Crystal, Symmetry, Functional, Remark, Result
SrY2Al9, R-3m, SevenNet-l3i5 (machine-learned potential), -, G_Hill 18.69 GPa; isotropic Young's modulus in the Voigt–Reuss–Hill (VRH) scheme 51.16 GPa; elastic stiffness constant C11 87.78 GPa; elastic stiffness constant C12 54.98 GPa; elastic stiffness constant C13 48.63 GPa; elastic stiffness constant C33 105.2 GPa
orthorhombic Ca2Al2Se5, "Ima2, No. 46", PBEsol, -, "G_Hill 20.15 GPa; isotropic Young's modulus in the Voigt–Reuss–Hill (VRH) scheme 53.52 GPa; Poisson's ratio from the Hill-averaged bulk and shear moduli 0.328; speed of sound (longitudinal, polycrystalline) 4.401 km s⁻¹; polycrystalline transverse sound velocity 2.226 km s⁻¹"
trigonal Al8P4As3Sb, "P3m1, No. 156", GFN1-xTB (tight binding), -, G_Hill 18.20 GPa; isotropic Young's modulus in the Voigt–Reuss–Hill (VRH) scheme 50.19 GPa; elastic stiffness constant C11 100.3 GPa; elastic stiffness constant C12 67.10 GPa; elastic stiffness constant C13 37.00 GPa; elastic stiffness constant C33 137.2 GPa
rhombohedral Sn3AsO4F3, "R3, No. 146", PBEsol, -, G_Hill 11.19 GPa; isotropic Young's modulus in the Voigt–Reuss–Hill (VRH) scheme 25.76 GPa; elastic stiffness constant C11 21.95 GPa; elastic stiffness constant C12 3.32 GPa; elastic stiffness constant C13 4.93 GPa
hexagonal LaCuO2, "P63/mmc, No. 194", PBEsol, -, G_Hill 26.24 GPa; isotropic Young's modulus in the Voigt–Reuss–Hill (VRH) scheme 72.98 GPa; elastic stiffness constant C11 165.0 GPa; elastic stiffness constant C12 72.75 GPa; elastic stiffness constant C13 81.00 GPa
Y2C3N6, C2/m, PET-OMAD-S (machine-learned potential), -, "G_Hill 45.05 GPa; isotropic Young's modulus in the Voigt–Reuss–Hill (VRH) scheme 118.2 GPa; Poisson's ratio from the Hill-averaged bulk and shear moduli 0.312; speed of sound (longitudinal, polycrystalline) 6.773 km s⁻¹; polycrystalline transverse sound velocity 3.538 km s⁻¹; Debye temperature from elastic constants 507.8 K"
tetragonal CdCo3O4, "P-4m2, No. 115", PET-OMat-S (machine-learned potential), not the ground state, G_Hill 25.99 GPa; isotropic Young's modulus in the Voigt–Reuss–Hill (VRH) scheme 72.57 GPa; elastic stiffness constant C11 173.4 GPa; elastic stiffness constant C12 77.88 GPa; elastic stiffness constant C13 107.9 GPa; elastic stiffness constant C33 120.7 GPa
trigonal ZrNb2Si2C5, "P3m1, No. 156", SevenNet-0 (machine-learned potential), doubtful: the cell is unstable against strain in DFT, G_Hill 49.77 GPa; isotropic Young's modulus in the Voigt–Reuss–Hill (VRH) scheme 137.9 GPa; elastic stiffness constant C11 279.4 GPa; elastic stiffness constant C12 137.3 GPa; elastic stiffness constant C13 157.6 GPa; elastic stiffness constant C33 357.2 GPa
orthorhombic Ti3Nb2Zn, "Cmmm, No. 65", MACE-MPA-0 (machine-learned potential), doubtful: it relaxed to a cell whose proportions differ from the given one's by over 8%, "G_Hill 35.00 GPa; isotropic Young's modulus in the Voigt–Reuss–Hill (VRH) scheme 94.56 GPa; Poisson's ratio from the Hill-averaged bulk and shear moduli 0.351; speed of sound (longitudinal, polycrystalline) 4.842 km s⁻¹; polycrystalline transverse sound velocity 2.321 km s⁻¹; Debye temperature from elastic constants 303.3 K"
rhombohedral Lu2ScF9, "R-3, No. 148", PET-MAD-S 1.6 (machine-learned potential), -, "G_Hill 44.30 GPa; isotropic Young's modulus in the Voigt–Reuss–Hill (VRH) scheme 114.4 GPa; max. Γ phonon freq. (computed cell) 565.1 1/cm; mixing energy relative to LuF3 and ScF3 in the P-3m1 structure -0.837 meV per atom; Poisson's ratio from the Hill-averaged bulk and shear moduli 0.291; speed of sound (longitudinal, polycrystalline) 5.024 km s⁻¹"
Ni2AgGa, I4/mmm, PET-OMat-S (machine-learned potential), -, G_Hill 39.62 GPa; isotropic Young's modulus in the Voigt–Reuss–Hill (VRH) scheme 109.0 GPa; elastic stiffness constant C11 181.5 GPa; elastic stiffness constant C12 122.6 GPa; elastic stiffness constant C13 133.3 GPa; elastic stiffness constant C33 175.1 GPa
tetragonal CaNiCuSi2, "I-4m2, No. 119", MACE-MPA-0 (machine-learned potential), -, G_Hill 51.86 GPa; isotropic Young's modulus in the Voigt–Reuss–Hill (VRH) scheme 131.8 GPa; elastic stiffness constant C11 171.2 GPa; elastic stiffness constant C12 32.94 GPa; elastic stiffness constant C13 75.48 GPa; elastic stiffness constant C33 155.8 GPa
CrFe2ScN, P4/mmm, PET-OMat-S (machine-learned potential), -, "G_Hill 72.64 GPa; isotropic Young's modulus in the Voigt–Reuss–Hill (VRH) scheme 179.7 GPa; max. Γ phonon freq. (computed cell) 633.0 1/cm; Poisson's ratio from the Hill-averaged bulk and shear moduli 0.237; speed of sound (longitudinal, polycrystalline) 5.782 km s⁻¹; polycrystalline transverse sound velocity 3.394 km s⁻¹"
orthorhombic CsBeBr3, "Cmc21, No. 36", PET-OMat-S+D3(BJ) (machine-learned potential), doubtful: it relaxed to a cell whose proportions differ from the given one's by over 8%, "G_Hill 5.64 GPa; isotropic Young's modulus in the Voigt–Reuss–Hill (VRH) scheme 14.32 GPa; Poisson's ratio from the Hill-averaged bulk and shear moduli 0.269; speed of sound (longitudinal, polycrystalline) 2.132 km s⁻¹; polycrystalline transverse sound velocity 1.199 km s⁻¹; Debye temperature from elastic constants 124.7 K"
monoclinic CuCdI3, "C2/m, No. 12", SevenNet-0+D3(BJ) (machine-learned potential), -, G_Hill 7.50 GPa; isotropic Young's modulus in the Voigt–Reuss–Hill (VRH) scheme 20.28 GPa; Poisson's ratio from the Hill-averaged bulk and shear moduli 0.351
TiTaMo2, Pmmm, EAM (force field), -, "G_Hill 85.22 GPa; isotropic Young's modulus in the Voigt–Reuss–Hill (VRH) scheme 224.2 GPa; Poisson's ratio from the Hill-averaged bulk and shear moduli 0.315; speed of sound (longitudinal, polycrystalline) 5.470 km s⁻¹; polycrystalline transverse sound velocity 2.842 km s⁻¹; Debye temperature from elastic constants 371.6 K"
trigonal TaZrC, "P31m, No. 157", SevenNet-0 (machine-learned potential), -, G_Hill 52.14 GPa; isotropic Young's modulus in the Voigt–Reuss–Hill (VRH) scheme 144.6 GPa; elastic stiffness constant C11 278.2 GPa; elastic stiffness constant C12 178.0 GPa; elastic stiffness constant C13 184.6 GPa; elastic stiffness constant C33 267.6 GPa
TiTa3Nb2C3, P3m1, PET-OMat-S (machine-learned potential), -, G_Hill 92.29 GPa; isotropic Young's modulus in the Voigt–Reuss–Hill (VRH) scheme 241.3 GPa; elastic stiffness constant C11 394.0 GPa; elastic stiffness constant C12 109.9 GPa; elastic stiffness constant C13 115.8 GPa; elastic stiffness constant C33 404.9 GPa
orthorhombic PrMn2SiGe, "Cmcm, No. 63", MACE-MPA-0 (machine-learned potential), -, "G_Hill 58.41 GPa; isotropic Young's modulus in the Voigt–Reuss–Hill (VRH) scheme 143.1 GPa; max. Γ phonon freq. (computed cell) 315.7 1/cm; mixing energy relative to PrMn2Si2 and PrMn2Ge2 in the I4/mmm structure 3.296 meV per atom; Poisson's ratio from the Hill-averaged bulk and shear moduli 0.225; speed of sound (longitudinal, polycrystalline) 4.985 km s⁻¹"
orthorhombic Cs4BiAsSb4, "Fmm2, No. 42", PBEsol, -, "G_Hill 3.52 GPa; isotropic Young's modulus in the Voigt–Reuss–Hill (VRH) scheme 9.32 GPa; Poisson's ratio from the Hill-averaged bulk and shear moduli 0.324; speed of sound (longitudinal, polycrystalline) 1.688 km s⁻¹; polycrystalline transverse sound velocity 0.863 km s⁻¹"
tetragonal Co2PdPt5, "I4/mmm, No. 139", EAM (force field), -, "G_Hill 79.14 GPa; isotropic Young's modulus in the Voigt–Reuss–Hill (VRH) scheme 216.9 GPa; max. Γ phonon freq. (computed cell) 229.1 1/cm; Poisson's ratio from the Hill-averaged bulk and shear moduli 0.370; speed of sound (longitudinal, polycrystalline) 4.636 km s⁻¹; polycrystalline transverse sound velocity 2.103 km s⁻¹"
cubic LaYPtPd, "F-43m, No. 216", PET-OMat-S (machine-learned potential), -, G_Hill 17.90 GPa; isotropic Young's modulus in the Voigt–Reuss–Hill (VRH) scheme 50.25 GPa; elastic stiffness constant C11 126.1 GPa; elastic stiffness constant C12 66.98 GPa; elastic stiffness constant C44 12.65 GPa; Poisson's ratio from the Hill-averaged bulk and shear moduli 0.403
tetragonal BeAg2SnO4, "I-4, No. 82", MACE-MPA-0 (machine-learned potential), -, G_Hill 17.40 GPa; isotropic Young's modulus in the Voigt–Reuss–Hill (VRH) scheme 49.12 GPa; elastic stiffness constant C11 125.5 GPa; elastic stiffness constant C12 94.77 GPa; elastic stiffness constant C13 78.21 GPa; elastic stiffness constant C33 98.85 GPa
tetragonal BaCu2GaGe, "I-4m2, No. 119", PET-MAD-S 1.6 (machine-learned potential), -, G_Hill 26.60 GPa; isotropic Young's modulus in the Voigt–Reuss–Hill (VRH) scheme 67.37 GPa; elastic stiffness constant C11 110.5 GPa; elastic stiffness constant C12 15.76 GPa; elastic stiffness constant C13 33.20 GPa; elastic stiffness constant C33 58.38 GPa
YScCu2Te4, P2/m, PBEsol, -, "G_Hill 24.22 GPa; isotropic Young's modulus in the Voigt–Reuss–Hill (VRH) scheme 62.15 GPa; Poisson's ratio from the Hill-averaged bulk and shear moduli 0.283; speed of sound (longitudinal, polycrystalline) 3.606 km s⁻¹; polycrystalline transverse sound velocity 1.983 km s⁻¹; Debye temperature from elastic constants 222.2 K"
tetragonal LiZn2InO4, "I-42m, No. 121", MACE-MPA-0 (machine-learned potential), -, G_Hill 33.54 GPa; isotropic Young's modulus in the Voigt–Reuss–Hill (VRH) scheme 89.45 GPa; elastic stiffness constant C11 108.7 GPa; elastic stiffness constant C12 79.38 GPa; elastic stiffness constant C13 78.13 GPa; elastic stiffness constant C33 117.9 GPa
trigonal YZr2N3, "P-3m1, No. 164", PET-OMat-S (machine-learned potential), -, G_Hill 139.4 GPa; isotropic Young's modulus in the Voigt–Reuss–Hill (VRH) scheme 340.6 GPa; elastic stiffness constant C11 377.4 GPa; elastic stiffness constant C12 107.5 GPa; elastic stiffness constant C13 122.1 GPa; elastic stiffness constant C33 378.4 GPa
cubic MgZrIrAl, "F-43m, No. 216", PET-OMAD-S (machine-learned potential), -, G_Hill 47.40 GPa; isotropic Young's modulus in the Voigt–Reuss–Hill (VRH) scheme 127.7 GPa; elastic stiffness constant C11 166.5 GPa; elastic stiffness constant C12 125.1 GPa; elastic stiffness constant C44 81.76 GPa; Poisson's ratio from the Hill-averaged bulk and shear moduli 0.347
Ge3SnS2Se2, Cmmm, PET-MAD-S 1.6 (machine-learned potential), -, "G_Hill 34.09 GPa; isotropic Young's modulus in the Voigt–Reuss–Hill (VRH) scheme 85.08 GPa; Poisson's ratio from the Hill-averaged bulk and shear moduli 0.248; speed of sound (longitudinal, polycrystalline) 4.442 km s⁻¹; polycrystalline transverse sound velocity 2.571 km s⁻¹; Debye temperature from elastic constants 301.0 K"
triclinic SiGeTe2I2, "P-1, No. 2", rVV10, doubtful: it relaxed to a cell whose proportions differ from the given one's by over 8%, G_Hill 9.80 GPa; isotropic Young's modulus in the Voigt–Reuss–Hill (VRH) scheme 25.30 GPa; max. Γ phonon freq. (computed cell) 375.2 1/cm; mixing energy relative to SiTeI and GeTeI in the C2/m structure 3.299 meV per atom; Poisson's ratio from the Hill-averaged bulk and shear moduli 0.291
trigonal ZnGeTeO6, "P312, No. 149", SevenNet-l3i5+D3(BJ) (machine-learned potential), -, G_Hill 54.85 GPa; isotropic Young's modulus in the Voigt–Reuss–Hill (VRH) scheme 145.0 GPa; elastic stiffness constant C11 282.7 GPa; elastic stiffness constant C12 139.9 GPa; elastic stiffness constant C13 68.57 GPa; elastic stiffness constant C33 169.8 GPa
cubic BaRaCaWO6, "F-43m, No. 216", PBEsol, -, G_Hill 66.64 GPa; isotropic Young's modulus in the Voigt–Reuss–Hill (VRH) scheme 169.3 GPa; elastic stiffness constant C11 240.1 GPa; elastic stiffness constant C12 64.44 GPa; elastic stiffness constant C44 55.33 GPa